Simulation summary

With r2SCAN+rVV10, we obtain for Y/W co-substituted HfO2 (monoclinic, P21/c) with cation fractions of 12.5% and 6.25%, respectively (stress-free, one quasi-random Hf26Y4W2O64 cell) a mean static relative permittivity at constant strain of 18.5, a smallest principal value of εr^S (static) of 14.8, an intermediate principal low-frequency dielectric constant at constant strain, ionic plus electronic of 19.5 and a largest principal static dielectric constant at fixed strain of 21.2.
With r2SCAN+rVV10, we obtain for the reaction Si-O + NH3 → Si-NH2 + H-O of one molecule with one Si-O bond in Hf2Si2O5N2 in the amorphous state (at one 1.61 Å bond picked for a low transition state, with the attacked Si bonded to 3 O and 1 N, and the leaving O to 1 Si and 1 Hf at an angle of 166° to the bond) (remark: barely checked against measurements; a learned potential made the glass; other bonds change too; probably about 0.2 eV too low, to judge by coupled cluster on molecules; the search is unsure in glasses with a metal; the highest of 2 saddles; the attacked bond doesn't fully break; a higher saddle may lie on the way) an ETS (vs. free gas + empty glass) of 0.52 eV.
Calculations on the Σ5 (310)[001] symmetric tilt CSL boundary in L1₂ Al3Sc with Al substituted by Mg (substituting for Al 0.9 Å from the boundary plane, one solute atom per 1.06 nm²) with r²SCAN (remark: not checked against measurements) yield an impurity segregation energy with respect to a substitutional lattice site in bulk Al3Sc (negative if bound) of -0.29 eV.
With HSE06 on r2SCAN geometries, we obtain for an In atom (with a share of the trapped electrons; neighbours O at 2.15, 2.17 and 2.23 Å; nearest metal In at 2.86 Å; 3.82 Å from the defect) at interstitial H (charge -1; as a hydroxyl; nearest metals Ga at 2.5 Å, Ga at 2.6 Å, Ga at 2.8 Å, Ga at 3.0 Å and Ga at 3.2 Å) in amorphous In-Ga oxide (In:Ga = 1:5) (remark: such values missed their lab check, which had only other elements; a learned potential made the glass; metals trap two of the electrons, and in HSE06 such forms are almost never as stable as charge +1; includes a lasting rearrangement of the glass) a ¹¹⁵In nuclear quadrupole coupling constant (C_Q) of -308 MHz and a ηQ of 0.82.